DFT results

The Al_Ru defect in LiAg3Ru2O6 (C2/m, no. 12) (1 of 6 replaced) was studied in DFT-PBEsol (remark: doubtful: two programs disagree under PBEsol), where its DOS within ~0.4 eV of EF equals 0.384 states/eV per atom, its net spin magnetization integrated over the cell equals 10.98 Bohr magnetons and its largest local magnetic moment (spin contribution) equals 1.313 Bohr magnetons.
Within DFT (LDA), Ba2LaTi2O7 (I4/mmm) is found to have a DOS within ~0.4 eV of EF of 0.299 states/eV per atom.